DFT results

With PBE0@PBE, we obtain for ordered Si0.5Ge0.5O2 (100) (space group Cmmm, no. 65) (6.1 Å film) a calculated minimum vertical band gap of 5.547 eV.

With PET-OMAD-S (machine-learned potential), we obtain for AuZnGe2 (space group Pmn21, no. 31) (remark: doubtful: it relaxed to a cell whose proportions differ from the given one's by over 8%) a formation energy per atom of 0.08 eV atom⁻¹.

Calculations on ordered In0.25Ga0.75Te0.25Se0.75 (space group P3m1, no. 156) (under -0.75% of biaxial strain in the (0001) plane (on the ordered crystal's own axes)) with PBE+D3(BJ) yield a lattice parameter along the a axis of 3.883 Å and a c of 16.40 Å.

With rev-vdW-DF2, we obtain for a sheet of BN (space group P-6m2) (3 layers) a cleaving energy of 0.38 J/m².

With WC, we obtain for the point defect Cr_Au^0 in CrAuS2 (space group R-3m, no. 166) (32-atom cell) a net spin magnetisation per cell of 5 μB and a max. atomic spin moment ms of 4.117 μB.

With PBE, we obtain for the point defect V_Ti^0 (site 3 of 3) in Ti5TlSe8 (space group C2/m, no. 12) (28-atom cell) an average outward breathing displacement of the defect's nearest neighbours of -0.032 Å and a largest atomic shift in the host crystal of 0.629 Å.

Calculations on a neutral Cr vacancy in a sheet of CrSiTe3 (30-atom cell, from the pure elements) with PBE (remark: doubtful: it includes the strain energy of another functional's geometry) yield a defect formation energy of 2.04 eV.

Calculations on the (010) surface of K2PtS2 (space group Immm) (10.3 Å film) with HSE06@PBE yield an IP of 4.79 eV.

With PBE, we obtain for ZrTaSiGe (space group Pmmm) a lattice parameter along the a axis of 3.833 Å, a b-axis length of 3.769 Å, a c of 4.866 Å, a ρ of 8.807 g/cm³, a mean nearest-neighbor separation of 2.688 Å and an average nearest-neighbor distance around Zr (CN = 4) of 2.688 Å.

Calculations on a neutral Si vacancy (site 1 of 3) in Si6GeC5 (space group P31m) (36-atom cell) with PBE (remark: doubtful) yield a net spin magnetisation per cell of 0.459 μB and a max. atomic spin moment ms of 0.033 μB.

Calculations on Bi substituting for Te (next to 2 Mo and 1 Re) in MoReS2Te2 (space group Imm2) (25% Bi) with LAK (remark: doubtful: the average over energy may be far from the value at the Fermi level itself, and can even change the other way) yield a DOS within ~0.4 eV of EF of 0.284 states/eV per atom.

With HSE06@PBE, we obtain for CsKZnS2O6 (space group R3m) a calculated band gap of 5.61 eV.

With PBEsol, we obtain for a neutral Zn vacancy in chalcopyrite ZnGeAs2 (space group I-42d) (32-atom cell) an average outward breathing displacement of the defect's nearest neighbours of -0.295 Å and a largest atomic shift in the host crystal of 0.305 Å.

With GFN1-xTB (tight binding), we obtain for a neutral Ge interstitial in Ge3Si (space group P3m1) (32-atom cell) (remark: doubtful: the cell, or its vacuum, may be too small for this result) a calculated energy gap between occupied and unoccupied states of 0.000 eV.

Calculations on a (100) film of TiO2 (about 12 Å thick, with Se for the outermost O) with PW91 yield an IP of 6.46 eV.

With PBE+D3(BJ), we obtain for the point defect Se_i^0 in CuSe (space group P4/nmm, no. 129) (32-atom cell) a DOS within ~0.4 eV of EF of 0.590 states/eV per atom.

With PBEsol, we obtain for ordered Hf0.5Zr0.5C (110) (space group P4/mmm, no. 123) (7.0 Å film) a surface energy γ of 1.92 J/m².

With PBEsol, we obtain for the point defect As_S in InAgSSe (space group R3m, no. 160) (1 in 7) a substitutional energy of 1.21 eV.

With PBEsol, we obtain for a neutral C vacancy in ZnCdC2O6 (space group R-3) (40-atom cell) (remark: doubtful: the cell isn't fully relaxed) a net spin magnetisation per cell of 2 μB and a max. atomic spin moment ms of 0.604 μB.

With LDA, we obtain for Al2Ta7TiC6 (space group P3m1, no. 156) a DOS within ~0.4 eV of EF of 0.255 states/eV per atom.

With PBEsol, we obtain for As substituting for S (site 1 of 2) in InPS4 (space group C2) (under +0.75% of biaxial strain in the (100) plane, 12.5% As) a lattice parameter along the a axis of 8.036 Å, a b-axis length of 9.022 Å, a c of 5.657 Å, an avg. dopant–NN distance of 2.303 Å and a change in cell volume per atom of 0.433 %.

Calculations on a neutral O interstitial in Cu2O (space group Pn-3m) (24-atom cell) with PBEsol yield a largest atomic shift in the host crystal of 0.416 Å.

With PBEsol, we obtain for the point defect V_Mg^0 (next to 3 S and 1 Se) in ordered MgS0.5Se0.5 (space group R3m, no. 160) (32-atom cell) a calculated widest gap in the density of states around EF of 2.284 eV and a calculated energy gap between occupied and unoccupied states of 0.128 eV.

With PBE, we obtain for ordered Zr0.5Ti0.5O2 (100) (space group Pmma, no. 51) (7.8 Å film) an IP of 6.51 eV.

Calculations on Ge2Sb2Te5 (010) (space group Cm, no. 8) (12.0 Å film) with r²SCAN yield a mean nearest-neighbor separation of 2.780 Å, a distance between the top and bottom atomic planes of the slab of 9.702 Å and a min. internuclear distance of 2.724 Å.

Calculations on the point defect Br_Te in cinnabar-type CdTe (1 in 12) with rev-vdW-DF2 (remark: doubtful: it includes the strain energy of another functional's geometry) yield a substitutional energy of -0.29 eV.

With HSE06, we obtain for a sheet of Sb2Se2Te (space group R3m, no. 160) (1 layer) a calculated band gap of 1.11 eV.

With LDA, we obtain for the (001) surface of V4GaS8 (space group F-43m) (9.6 Å film) (remark: doubtful: it includes the strain energy of another functional's geometry) a surface energy γ of 0.63 J/m².

Calculations on ordered YTa0.5Nb0.5O4 (space group P-1, no. 2) with PBE yield a volume per atom of 13.4 Å³/atom.

With rSCAN, we obtain for the point defect Cr_Re in hexagonal ReB2 (1 in 8) a DOS within ~0.4 eV of EF of 0.251 states/eV per atom.

With r²SCAN, we obtain for a (100) film of GaSn (about 11 Å thick, with Pb for the outermost Sn) a DOS within ~0.2 eV of EF of 0.532 states/eV per atom.

Calculations on CrAlMo4N6 (space group R3, no. 146) with PET-OMat-S (machine-learned potential) yield a formation energy per atom of -0.50 eV atom⁻¹.